r2SCAN+rVV10 run on In₂RbCsCl₄ [P2/m, monoclinic] finished: hole mass along the b-axis = 2.0 m0, hole effective mass at 8° from the c axis = 2.9 m0, hole effective mass at 8° from the normal to the bc plane = 3.3 m0